{"compound": "amorphous oxide of Ga and Zn in the atomic ratio 2:1", "system": "O atom (bonded to 2 Ga and 1 Zn; 3.86 Å from the defect) at an O vacancy holding two H (charge 0; as two H on metals; the missing O was bonded to 3 Ga; nearest metals Ga at 1.8 Å, Ga at 2.1 Å, Ga at 2.2 Å, Zn at 3.4 Å and Ga at 3.5 Å)", "method": "r2SCAN", "remark": "such values missed their lab check; a learned potential made the glass", "quadrupole coupling C_Q of ¹⁷O [MHz]": 5.17, "field-gradient asymmetry η": 0.41}